With MACE-MPA-0 (machine-learned potential), we obtain for Mg4Co3RhSi2 [Amm2, No. 38] a S-wave velocity of the polycrystalline material of 2.687 km s⁻¹ and a θD from the mean sound velocity of 366.4 K.

With PBEsol, we obtain for the (100) face of Mn3B4 [Immm, No. 71] (4.4 Å thin film) (remark: doubtful) a vacuum work function of 4.84 eV.

Calculations on Pd6Cu2Ge [C2/m, No. 12] with r²SCAN yield a formation energy per atom of -0.23 eV/atom.

With MACE-MPA-0 (machine-learned potential), we obtain for the (110) face of CoPd4Al5 [P4/mmm, No. 123] (6.3 Å thin film) a γ_surf of 1.29 J/m^2.

With HSE06, we obtain for a S-for-O substitution (site 8 of 8) in MgCd3Zn4O8 [Pm, No. 6] (1 out of 16) a calculated largest Eg near the Fermi energy of 1.840 eV and a calculated energy separation between the highest filled and lowest empty states of 1.840 eV.

Calculations on a slab model of the (010) surface of AgInTiS3 (thickness ≈ 8 Å, indices referred to the ordered cell, Li substituted for the outermost In) with r²SCAN yield an ionisation energy of 4.57 eV.

Calculations on a Te-for-Br substitution (4-fold site) in CsLi2Br3 [P-4m2, No. 115] (1 out of 24) with PBEsol yield a substitutional energy of 3.38 eV.

With PBEsol, we obtain for manganese(II) carbonate [P2/c, No. 13] (remark: not the ground state) a highest spin magnetic moment among all atomic sites of 4.306 μB. Measurements on MnCO3 (calcite, R-3c) find an ordered moment of 5 μB (for Mn).